Calculations on the $\mathrm{Al_{Sn}}$–$\mathrm{Nb_{Sn}}$ center in rutile SnO$_{2}$ (P4$_{2}$/mnm) (charge 0, atom: Nb with 6 O at 1.93 to 2.08 Å, part of the defect) with HSE06 ΔSCF on r2SCAN geometries (remark: such values missed their lab check, which had only other elements) yield a Nb 3d XPS chemical shift vs. Nb on the Sn site (q = +1) of -0.48 eV.